crystal	space group	case	theory	remark	log10 of the solubility in C atoms per host atom (100 °C)	log10 of the solubility in C atoms per host atom (400 °C)	log10 of the solubility in C atoms per host atom (800 °C)
Ru2Al3	#139	carbon interstitial (C_i), under 1 bar each of CH4 and H2, if no compound forms	r2SCAN+rVV10 on rescaled r2SCAN geometries	not checked against measurements	-30.1	-14.6	-7.1